First-principles data

According to SevenNet-0 (machine-learned potential), CoNi$_2$Fe$_3$ (C2/m) (remark: doubtful: the cell and its end members may not have kept one structure) has a ΔE$_{mix}$ vs. P4/mmm NiFe and P4/mmm CoFe of 14.85 meV per atom.